Simulation summary

compound & case & theory & remark & ΔE_B(Zn 1s, initial state) with respect to the pristine-film Zn average [eV] & initial-state ΔBE(Zn 1s) vs. the same atom without the defect [eV] \\
\hline
amorphous InGaZnO4 & Zn atom (bonded to 5 O; 3.30 Å from the defect) at interstitial H (charge +1; as a hydroxyl; nearest metals Zn at 2.2 Å, In at 2.5 Å, In at 2.6 Å, Ga at 2.6 Å and In at 2.7 Å) & DFT (r2SCAN) & not checked against measurements; a learned potential made the glass; without the cell's charged background, about 0.2 eV higher per unit of positive charge; with the core hole its sign may differ & 0.02 & 0.08 \\